Within r2SCAN with the gap of HSE06, with independent particles, ZnCd4Se5 (#160) is found to have a max. principal RI (λ = 1550 nm) of 2.53.

Within r2SCAN with the gap of HSE06, with independent particles, Zn4Se3S (#215) is found to have a max. principal RI (λ = 1550 nm) of 2.44.

Within r2SCAN+rVV10 with the gap of HSE06, with independent particles, CdAg2SiSeS3 (#8) is found to have a max. principal RI (λ = 1550 nm) of 2.50.

Within r2SCAN with the gap of HSE06, with independent particles, chalcopyrite BeSiAs2 (I-42d) is found to have a max. principal RI (λ = 1550 nm) of 3.09.

chalcopyrite ZnSiAs2 (#122) was studied in r2SCAN with the gap of HSE06, with independent particles, where its max. principal RI (λ = 1550 nm) equals 3.29.

Within r2SCAN with the gap of HSE06, with independent particles, AlCuGeS4 (#82) is found to have a max. principal RI (λ = 1550 nm) of 2.43.

Within r2SCAN with the gap of HSE06, with independent particles, Ga2InTe3 (#12) is found to have a max. principal RI (λ = 1550 nm) of 2.88.

Within r2SCAN+rVV10 with the gap of HSE06, with independent particles, chalcopyrite CdSiAs2 is found to have a max. principal RI (λ = 1550 nm) of 3.34.

Within r2SCAN with the gap of HSE06, with independent particles, chalcopyrite SnBeAs2 is found to have a max. principal RI (λ = 1550 nm) of 3.42.

Within r2SCAN+rVV10 with the gap of HSE06, with independent particles, Mg3In2Se6 (R3) is found to have a max. principal RI (λ = 1550 nm) of 2.35.

InMg2AgSe4 (#8) was studied in r2SCAN+rVV10 with the gap of HSE06, with independent particles, where its max. principal RI (λ = 1550 nm) equals 2.46.

Within r2SCAN with the gap of HSE06, with independent particles, ZnSr2N2 (#139) is found to have a max. principal RI (λ = 1550 nm) of 2.76.